Computed values

HSE12s predicts that a (110)-oriented surface of cesium strontium zinc selenide (Cs2SrZn2Se4) [C2/m, monoclinic] (slab thickness = 12.2 Å) has a calculated lowest direct bandgap of 2.972 eV.